Simulation summary

Task: estimate the PBEsol on HSE06 geometries result for C on Si's site next to a vacancy of Si in β-Si3N4 [P63/m] (charge 0, spin 1, about C1 symmetry, nucleus: N with 1 N at 1.37 Å and 2 Si at 1.84 to 1.85 Å, 3.12 Å from the atom with the most spin) (remark: the ground state is unsure).
Answer: ¹⁴N isotropic hyperfine coupling constant 13.2 MHz, b(¹⁴N) in A∥ = a + 2b 11.5 MHz, ¹⁴N quadrupole coupling constant e²qQ/h 3.62 MHz and Voronoi spin population of the atom 0.429 electrons